Calculated properties

a single Sb adatom on Pd(111) / PBEsol / d(ad–Pd), shortest, most stable site: 2.51 Å / height above the topmost atom of the clean surface at the most stable adsorption site: 1.92 Å / q_Bader at the most stable adsorption site: 0.62 e / absolute Hirshfeld spin moment of the adatom at its most stable site: 0.00 μ_B / ΔE_hcp-fcc: -0.025 eV